Q: What does hybrid DFT (HSE06) give for ordered FeSi₀.₂₅Ge₀.₇₅ (R3)?
A: The net spin moment is 1.07 μ_B/atom.

Task: estimate the DFT (r2SCAN) result for a neutral Sn-site vacancy in In₅Sn (R32) (24-atom cell, Sn-rich growth conditions).
Answer: formation energy E_f 0.08 eV

Q: What does DFT (PBEsol) give for a substitutional Ni impurity at the Co site (14-fold site) in Ru₂RhCo₂Al₅ (P1) (1/6 substitution)?
A: The near-Fermi-level density of states (DOS, window half-width ≈ 0.4 eV) is 0.469 states/eV per atom.

Task: estimate the DFT (r2SCAN) result for gallium vanadate (Pnc2).
Answer: a-axis length 4.766 angstrom, cell length b 4.408 angstrom and c 5.573 angstrom

Task: estimate the WC result for CuZnBi (F-43m).
Answer: near-Fermi-level density of states (DOS, window half-width ≈ 0.4 eV) 0.328 states/eV per atom

Q: What does hybrid DFT (HSE06) give for a neutral In-site vacancy (site 1 of 3) in Sc₃In₅ (Cmmm) (periodic cell with 32 atoms)?
A: The near-Fermi-level density of states (DOS, window half-width ≈ 0.4 eV) is 0.477 states/eV per atom.

Q: What does hybrid DFT (HSE06) give for a neutral Ce-on-Ni antisite in CeNi₂Al₃ (P6/mmm) (36-site supercell, all Δμ = 0 relative to the elemental phases) (remark: doubtful: it includes the strain energy of another functional's geometry)?
A: The formation energy E_f is 3.51 eV.

Q: What does TM give for the (100) facet of Zr₂CSi (Pmn2₁) (film thickness 9.6 Å)?
A: The electron work function is 3.38 eV.

Q: What does PBEsol+DMFT give for the (010) facet of Fe₂Co₂Al₇ (C2/m) (film thickness 7.4 Å)?
A: The largest long-lived d-shell local moment in the paramagnetic state is 0.679 μ_B, the largest equal-time local magnetic moment of any d shell is 1.778 μ_B and the mass enhancement factor is 1.769.

Q: What does hybrid DFT (HSE06) give for ErCo₂Si₂ (I4/mmm)?
A: The net spin moment is 0.60 μ_B/atom.

Q: What does TASK give for RbMnCl₂Br (I4/mcm)?
A: The maximum atom-resolved spin moment is 4.606 μ_B.

Q: What does N12-SX give for a 2D sheet of strontium dithionate (R3) (3 monolayers)?
A: The electron affinity χ is 1.64 eV.

Q: What does MACE-MPA-0 (machine-learned potential) give for MgCrO₃ (R3̄)?
A: The average volume per atom is 10.2 A^3/atom.

Task: estimate the hybrid DFT (HSE06) result for the (100) facet of CaMg₅La₂ (I4/mmm) (film thickness 7.4 Å).
Answer: calculated Eg 0.00 eV

Task: estimate the r²SCAN+rVV10 result for Co substituting for Zr in BaZrO3 (I4/mcm) (1 in 6) (remark: doubtful: the moment doesn't fit the electron count, so bands are partly filled on this k-mesh).
Answer: net μ_spin per cell 4.875 μ_B and maximum atom-resolved spin moment 3.222 μ_B

Q: What does MACE-MPA-0 (machine-learned potential) give for ordered InAs₀.₆Sb₀.₄ (C2/m)?
A: The bulk modulus is 53 GPa.

Task: estimate the PBEsol+DMFT result for a (111) film of Sr2Rh (about 8 Å thick, with La for the outermost Sr).
Answer: largest long-lived d-shell local moment in the paramagnetic state 0.000 μ_B, largest equal-time local magnetic moment of any d shell 1.073 μ_B and mass enhancement factor 1.018

Task: estimate the hybrid DFT (HSE06) result for ordered Sc₀.₄In₀.₂Al₀.₄N (Imm2).
Answer: calculated width of the largest electronic gap close to EF 2.553 eV and calculated E_gap (HOMO-LUMO) 2.553 eV

Task: estimate the DFT (r2SCAN) result for the (110) facet of TiMnFeCo (F4̄3m) (film thickness 8.1 Å) (remark: doubtful).
Answer: γ_surf 2.19 J m⁻²

Task: estimate the DFT (PBEsol) result for Fe₃B₄ (Immm).
Answer: softest optical mode frequency at q = 0 (negative if unstable) 147.8 cm^-1

Q: What does DFT (PBEsol) give for the (101) facet of stishovite (silica) (film thickness 9.0 Å)?
A: The electron affinity χ is 3.20 eV.
In experiments on SiO2 (amorphous), the electron affinity is 0.9 eV (300 K, approximate).

Task: estimate the WC result for Pt5Al (P-62m).
Answer: near-Fermi-level density of states (DOS, window half-width ≈ 0.2 eV) 0.943 states/eV per atom

Task: estimate the PBEsol+DMFT result for Cr₃GeC (Cmcm).
Answer: largest long-lived d-shell local moment in the paramagnetic state 0.672 μ_B and largest equal-time local magnetic moment of any d shell 2.050 μ_B

Task: estimate the BEEF-vdW result for Mg3GaAlN4 (Cc).
Answer: calculated width of the largest electronic gap close to EF 2.219 eV and calculated E_gap (HOMO-LUMO) 2.219 eV